First-principles data

crystal	space group	case	theory	remark	EA [eV]	measured
K2CuF4 (potassium tetrafluorocuprate(II))	#64	(110) surface plane, F termination above KF, from the bulk band edges	r2SCAN meta-GGA	-	3.95	-
AlLaBa2Te5	#36	(100) surface plane, AlLaBa2Te5 termination above AlLaBa2Te5, from the bulk band edges	r2SCAN+rVV10	-	3.41	-
beta-copper tetraborate	-	(110) surface plane, BO termination above 3 O, from the bulk band edges	r2SCAN meta-GGA	-	5.45	-
Ba5P4	#62	(100) surface plane, 2 Ba termination above 2 Ba and P, from the bulk band edges	HSE06 hybrid DFT	-	0.75	-
Rb3VO8C	#8	(010) surface plane, Rb termination above O, from the bulk band edges	HSE06 hybrid DFT	-	0.92	-
SnHfO4	#65	(010) surface plane, O termination above HfSnO2, from the bulk band edges	HSE06 hybrid DFT	-	5.02	-
SnPb3Te4	#221	(110) surface plane, half a plane of Pb2Te2 termination above PbSnTe2, from the bulk band edges	r2SCAN+rVV10	-	3.75	-
CdAg2SiS4	#31	(010) surface plane, Ag2S2 termination above SiS, from the bulk band edges	r2SCAN meta-GGA	-	4.11	-
ottemannite Sn2S3	Pnma	(100) surface, ending in Sn (out of SnS) over S (out of SnS), S, Sn (out of SnS), S (out of SnS) and SnS, from the bulk band edges	HSE06 hybrid DFT	-	3.72	Sn2S3 (Pnma): electron affinity 3.56 eV (single crystal, 300 K, XPS and IPES)
C10H13O11Pr	#2	(010) surface plane, 2 H (out of H3O) termination above HO (out of H3O) and CH3, from the bulk band edges	HSE06 hybrid DFT	4f levels left out	2.29	-
Cu2Mg2Sr3Sb4	#164	(10-11) surface plane, Cu termination above Sb, Sr, Mg and Sb, from the bulk band edges	HSE06 hybrid DFT	-	2.80	-
KCdZn2B2O6F	#163	(0001) surface plane, half a plane of KF termination above Zn, from the bulk band edges	r2SCAN meta-GGA	-	1.95	-
ReTm6O12	#148	(21-34) surface plane, ReTm6O12 termination above ReTm6O12, from the bulk band edges	HSE06 hybrid DFT	4f levels left out	3.40	-
johachidolite (AlCaB3O7)	-	(201) surface plane, O termination above 2 B, half a plane of Ca, 2 O and 2 O, from the bulk band edges	r2SCAN meta-GGA	-	0.77	-
VSr2O4	#33	(100) surface plane, O termination above SrO, from the bulk band edges	HSE06 hybrid DFT	The ionisation energy lies outside the usual range, so it may be wrong	1.49	-
U3SrK4O12	#229	(100) surface plane, half a plane of K4O2 termination above O, from the bulk band edges	HSE06 hybrid DFT	-	1.01	-
PrTeCl	#129	(111) surface plane, Pr termination above Te, from the bulk band edges	HSE06 hybrid DFT	4f levels left out	3.69	-
LaNiSb	F-43m	(110) surface, ending in LaNiSb over LaNiSb, from the bulk band edges	r2SCAN meta-GGA	-	2.81	-
double perovskite CaSr2TeO6	-	(10-1) surface plane, O termination above O, from the bulk band edges	r2SCAN meta-GGA	-	1.99	-
ordered SrTe0.75S0.25	#13	(010) surface plane, Sr2TeS termination above 2 Sr, from the bulk band edges	HSE06 hybrid DFT	-	2.15	-
Li5NBr2	#71	(001) surface plane, Br termination above 2 Li, from the bulk band edges	HSE06 hybrid DFT	-	2.03	-
wilhelmkleinite (ZnFe2As2O10H2)	-	(010) surface plane, OH (out of FeAsO3H) termination above O, FeAsO2 (out of FeAsO3H), O, Zn, O and FeAsO3H, from the bulk band edges	r2SCAN+U	-	7.15	-
AgY3O6	#2	(1-10) surface plane, O termination above O and O, from the bulk band edges	r2SCAN meta-GGA	-	5.02	-
CuMgAs	#129	(100) surface plane, half a plane of CuMgAs termination above CuMgAs, from the bulk band edges	r2SCAN meta-GGA	-	3.80	-